PBEsol predicts that the (11-20) surface of NaBiTe2 (R3m) (7.9 Å film) has a specific surface energy of 0.17 J m-2. rigid-ion Morse (force field) gives the (11-20) surface of ScAlO3 (R-3) (7.6 Å film) a specific surface energy of 2.05 J m-2. PBEsol predicts that Fe3Re(10-10) (P63/mmc, hexagonal) (film 8.7 angstroms in thickness) (remark: doubtful) has a specific surface energy of 3.78 J m-2. MACE-MPA-0 (machine-learned potential) gives the (11-20) surface of NaLaO2 (R-3m) (7.3 Å film) a specific surface energy of 0.97 J m-2.